Simulation summary

BrF2KPb (100) (#63) (8.9 Å film) was studied in N12-SX (remark: doubtful: it includes the strain energy of another functional's geometry), where its surface energy equals 0.31 J m-2.